Calculated properties

At the DFT (r2SCAN) level, O12 Rb2 Sr2 W3 (space group R3̄m, no. 166) shows a formation energy of -2.64 eV/atom.